PBE run on (001) rutile vanadium(IV) oxide surface, 5.7 Å thick film finished: mean nearest-neighbour (NN) spacing = 1.779 Å, vertical distance between the film's topmost and bottommost nuclei = 4.497 Å, minimum distance between any two atoms = 1.746 Å
PBE run on Hf2Zr2N3 [R3m], (11-20) surface, 6.4 Å film finished: mean nearest-neighbour (NN) spacing = 2.121 Å, vertical distance between the film's topmost and bottommost nuclei = 4.801 Å, minimum distance between any two atoms = 2.035 Å
PBE run on TiPdSi2 [Pmn21], (100) surface, 7.8 Å film finished: mean nearest-neighbour (NN) spacing = 2.503 Å, vertical distance between the film's topmost and bottommost nuclei = 6.151 Å, minimum distance between any two atoms = 2.395 Å
PBE run on FeCoNi [P3m1], (11-20) surface, 5.0 Å film finished: mean nearest-neighbour (NN) spacing = 2.399 Å, vertical distance between the film's topmost and bottommost nuclei = 3.733 Å, minimum distance between any two atoms = 2.377 Å
PBEsol run on (100) tetragonal BaAg2As2 surface [I4/mmm], 6.7 Å thick film finished: mean nearest-neighbour (NN) spacing = 2.732 Å, vertical distance between the film's topmost and bottommost nuclei = 4.860 Å, minimum distance between any two atoms = 2.485 Å
PBE+D3(BJ) run on tetragonal SnCuO2 [P4mm], nanosheet, 1 layer thick finished: mean nearest-neighbour (NN) spacing = 2.023 Å, geometric thickness (center to center of the outermost atoms) = 1.567 Å, a = 3.821 Å
PBEsol run on (100) tetragonal YAgTe2 surface [P-421m], 6.9 Å thick film finished: mean nearest-neighbour (NN) spacing = 2.799 Å, vertical distance between the film's topmost and bottommost nuclei = 6.801 Å, minimum distance between any two atoms = 2.702 Å
r2SCAN run on (001) palladium surface, 11.7 Å thick film finished: mean nearest-neighbour (NN) spacing = 2.759 Å, vertical distance between the film's topmost and bottommost nuclei = 9.733 Å, minimum distance between any two atoms = 2.756 Å
PBEsol run on (110) fluorite-type platinum dialuminide surface, 10.4 Å thick film finished: mean nearest-neighbour (NN) spacing = 2.516 Å, vertical distance between the film's topmost and bottommost nuclei = 8.197 Å, minimum distance between any two atoms = 2.505 Å
PBE run on (0001) delta-Pd2Al3 surface [P-3m1], 10.4 Å thick film finished: mean nearest-neighbour (NN) spacing = 2.552 Å, vertical distance between the film's topmost and bottommost nuclei = 8.622 Å, minimum distance between any two atoms = 2.524 Å
PBE run on (100) monoclinic Ni2Cu5 surface [C2/m], 7.9 Å thick film finished: mean nearest-neighbour (NN) spacing = 2.468 Å, vertical distance between the film's topmost and bottommost nuclei = 7.213 Å, minimum distance between any two atoms = 2.415 Å
LDA run on (10-10) rhombohedral VTaC2 surface [R-3m], 4.4 Å thick film finished: mean nearest-neighbour (NN) spacing = 2.006 Å, vertical distance between the film's topmost and bottommost nuclei = 4.056 Å, minimum distance between any two atoms = 1.917 Å
LDA run on (010) monoclinic NbWCN surface [Cm], 7.3 Å thick film finished: mean nearest-neighbour (NN) spacing = 2.092 Å, vertical distance between the film's topmost and bottommost nuclei = 5.732 Å, minimum distance between any two atoms = 1.977 Å
PBEsol run on (110) tetragonal Zr2PdZn surface [P4/mmm], 4.8 Å thick film finished: mean nearest-neighbour (NN) spacing = 2.806 Å, vertical distance between the film's topmost and bottommost nuclei = 2.967 Å, minimum distance between any two atoms = 2.772 Å
PBEsol run on (11-20) rhombohedral MnFe3 surface [R-3m], 3.6 Å thick film (remark: doubtful) finished: mean nearest-neighbour (NN) spacing = 2.230 Å, vertical distance between the film's topmost and bottommost nuclei = 2.197 Å, minimum distance between any two atoms = 2.107 Å
PBEsol run on (001) bcc elemental chromium surface, 12.7 Å thick film (remark: doubtful) finished: mean nearest-neighbour (NN) spacing = 2.411 Å, vertical distance between the film's topmost and bottommost nuclei = 11.16 Å, minimum distance between any two atoms = 2.385 Å